At the r²SCAN molecular dynamics level, the recoil ejection of GeF from the surface of germanium (100) (clean p(2×2) asymmetric-dimer starting surface, HF uptake 1.6 nm⁻²) (single trajectory, recoil energy 6.676 eV, whole GeF group kicked along the outward surface normal, 3 Ge–Ge bonds to the surface, group's Ge atom 1.68 Å below the topmost atom, 1.28 nm² cell, 0 K) shows an atomic-sphere magnetic moment of the GeF group at t = 14.8 fs of 0.00 μ_B, an atomic-sphere magnetic moment of the GeF group at t = 29.8 fs of 0.00 μ_B, an atomic-sphere magnetic moment of the GeF group at t = 47.8 fs of 0.00 μ_B, an atomic-sphere magnetic moment of the GeF group at t = 67.3 fs of 0.02 μ_B, an atomic-sphere magnetic moment of the GeF group at t = 89.8 fs of 0.01 μ_B and an atomic-sphere magnetic moment of the GeF group at t = 115.3 fs of 0.01 μ_B.
According to HSE06 at r²SCAN's lattice, C on O's site next to Zn on Ga's site in β-Ga2O3 [C2/m] (charge 0, at a 3-fold site of O and a 4-fold site of Ga, C1 symmetry) has a C–O bond length at the defect of 1.452 angstrom.
According to HSE06, hydrogen at an interstitial site neighboring a substitutional carbon impurity at the boron site (H_i–C_B) in c-BN (charge +1, spin 1/2, about C3v symmetry, nucleus: N with 1 C at 1.44 Å and 3 B at 1.57 to 1.62 Å, 1.44 Å from the atom with the most spin, mean of 3 alike) has an isotropic ¹⁴N hfcc of -3.17 MHz, a dipolar hyperfine coupling T of ¹⁴N (A∥ = A_iso + 2T) of 2.39 MHz, a ¹⁴N quadrupole coupling constant e²qQ/h of 2.74 MHz, a ηQ of 0.16, a spin-up minus spin-down electron count in the atom's Voronoi cell of 0.023 electrons and a s-projected spin magnetization within the atom's PAW sphere of -0.001 electrons.
At the harmonic transition-state theory on optB88-vdW//rev-vdW-DF2 level, WO2Cl2(ads) → WO2Cl(ads) + Cl(ads) on tetragonal WSi2(112) (Si termination, Si precoverage 14.5 nm⁻²) (in-plane cell area 1.24 nm²) (remark: the same calculation in rev-vdW-DF2 missed its lab check on clean surfaces' barriers; the surface itself rearranges; the search may have missed a lower arrangement of the layer; may be too fast, as any rise to the separated fragments isn't counted) shows a log10(kf/s⁻¹) at 200 °C of 5.0, a log10(kf/s⁻¹) at 300 °C of 6.2 and a log10(kf/s⁻¹) at 400 °C of 7.0.
At the HSE06 level, O_i point defect near the interface of a-Al2O3 on a-InGaZnO4 (a-InGaZnO4, 0.5 Å from interface 2, bonding 1 O + 1 Zn (charge +2) / 1 Al + 2 In + 1 Zn (charge -2)) (remark: one site in one model) shows a total spin moment in charge state +2 of 0.00 μ_B, a shortest bond length of the O atom, to O, charge state +2 of 1.377 angstrom and an intrinsic atomic orbital charge, O atom, q = +2 of -0.49 e.
At the r2SCAN level, a substrate-free layer, 0.71 nm thick, parallel to the (111) plane of Au [Fm-3m] (3 atomic planes, ordered array of 6.8 Cl adatoms per nm² on the upper surface, at 300 K, current flow in the [10-1] direction) (remark: not checked against measurements; the adsorbed atoms are so close that they probably repel and overlap) shows a Sharvin conductance per width GSh/W at a Fermi-level offset of -0.2 eV of 5.83 G₀/nm, a Sharvin conductance per width GSh/W at a Fermi-level offset of -0.1 eV of 6.18 G₀/nm, a Sharvin conductance per width GSh/W at a Fermi-level offset of +0.1 eV of 5.61 G₀/nm and a Sharvin conductance per width GSh/W at a Fermi-level offset of +0.2 eV of 5.65 G₀/nm.
According to r²SCAN+rVV10, the band of the symmetric Si-Cl stretch of Cl bonded to Si (mixed with the Si-Si stretch of SiH bonded to two Cl and Si; one mode per cell) at the reacting site after the step SiH2Cl2(g) → SiHCl2* + H* (at two bonded surface atoms (bare Si and bare Si)) on otherwise H-terminated Si(110) (in-plane cell area of 1.3 nm²) (remark: the product may have lower forms) has a contribution of the assigned motion to the band of 74 %.
According to collision-limit rate theory on ωB97M-V//ωB97X-D3(BJ), the gas-phase protolysis Cu(hfac)(vtms) + H2O2 → Cu(vtms)(OOH) + Hhfac (Hhfac: hexafluoroacetylacetone (enol), hfac: hexafluoroacetylacetonate, vtms: vinyltrimethylsilane, SiC5H12) (remark: this method missed its lab check on rates; no saddle was found, and the real rate may be far lower) has a log₁₀ of an upper limit to the reaction efficiency per collision at 100 °C in the high-pressure limit of -15.5, a log₁₀ of an upper limit to the reaction efficiency per collision at 200 °C in the high-pressure limit of -11.9, a log₁₀ of an upper limit to the reaction efficiency per collision at 300 °C in the high-pressure limit of -9.5 and a log₁₀ of an upper limit to the reaction efficiency per collision at 400 °C in the high-pressure limit of -7.8.
At the ωB97M-V/SMD//B3LYP-D4 level, the aqueous reaction H3PO4 + Sc(OH)2(NHScF(OH)(H2O))(H2O) → ScF(OH)(OP(O)(OH)2)(H2O) + Sc(OH)2(NH2)(H2O) (undissociated molecules at 1 mol/L in pure water, no explicit solvent) (remark: checked against only a few measurements) shows a reaction free energy at 25 °C of -99.8 kJ/mol and an electronic energy of reaction of -99.7 kJ/mol.
According to r²SCAN+rVV10 on rev-vdW-DF2 geometries, an ordered monolayer of the carboxylic acid C8H8O2 (R-COOH → RCOO* + H*, R = benzyl, H* on a surface anion) on clean GaN(10-10) (3.04 molecules/nm², 1 per cell) (remark: this kind of calculation missed its lab check; such changes were mostly too negative) has a work function shift relative to the uncoated surface, from the vacuum potential step in the absence of band bending of -1.16 eV.
According to LAK ΔSCF on r²SCAN geometries, a Zn atom (neighbours O at 1.92, 2.02 and 2.03 Å; H at 1.64 Å; nearest metal Zn at 2.74 Å; 1.64 Å from the defect) at interstitial H (charge -1; as H on metal; nearest metals Zn at 1.6 Å, Zn at 1.7 Å, Zn at 2.7 Å, In at 2.9 Å and Zn at 3.2 Å) in amorphous indium zinc oxide with an atomic In:Zn ratio of 1:3 (remark: not checked against measurements; a learned potential made the glass; usually not the lowest form at this charge; includes a lasting rearrangement of the glass; without the cell's charged background, about 0.2 eV higher per unit of positive charge) has a Zn 2p XPS binding energy shift vs. the mean over Zn atoms in the defect-free film of 0.13 eV.
At the LC-ωPBE-D3(BJ)/SMD//B3LYP-D4 with no outer waters and a literature proton hydration energy level, the aqueous equilibrium [Cu(C3H4N2)2(H2O)4]²⁺ ⇌ [Cu(C3H4N2)2(OH)(H2O)2]⁺ + H2O + H⁺ (ligand, in any protonation state: pyrazole) (remark: the same calculation in ωB97M-V/SMD missed its lab check; the method's mean absolute error on like measurements is 4.1 log units) shows a negative base-10 logarithm of the acid dissociation constant at 25 °C of 5.9.
At the HSE06 ΔSCF on r²SCAN+rVV10 geometries level, a C atom (in a molecule with no bond to the surface; bonded to H and 2 C; one of 5 alike) of intact adsorbed aniline on low-cristobalite SiO2 (101) facet terminated by single silanols at 4.9/nm² (adsorption density 0.61 nm⁻²) (remark: not checked against measurements) shows a C 1s BE shift vs. C bound to H and 2 C in aniline vapor, averaged over 5 such atoms of 0.32 eV.
According to PBEsol on r²SCAN geometries, Li impurity in Al2Au [Fm-3m] (rich limits from the elemental reference phases or the onset of spontaneous vacancy formation, neglecting secondary compound phases) (remark: the same calculation in r2SCAN missed its lab check) has an Au-rich equilibrium activation enthalpy of diffusion via V_Al, with its most stable site as the zero of energy of 2.18 eV and an equilibrium activation energy for diffusion by the Al vacancy mechanism, relative to its most stable site (Al-rich limit) of 2.86 eV.
At the HSE06 on r²SCAN geometries level, an O atom (bonded to 4 In at 2.08 to 2.58 Å) in amorphous In2O3 (defect-free, quenched sample 5) (remark: such values missed their lab check; a learned potential made the glass) shows a nuclear quadrupole coupling constant C_Q of ¹⁷O of 4.79 MHz.
At the RPBE//r²SCAN+rVV10 level, the reaction Et* → CH2=CH2* + H* (ligand's decomposition on a metal; following C2H6 → Et* + H) on bare Ir(111) (1.02 nm² cell) (remark: not checked against measurements) shows an energy change of the reaction of 0.19 eV and an E_rxn to the product, at the best site located of -0.02 eV.